C9H12ClN [P-1]
functional: r2SCAN+rVV10
minimum C–H interatomic distance: 1.08 Å
minimum C–N interatomic distance: 1.35 Å
minimum H–Cl interatomic distance: 2.39 Å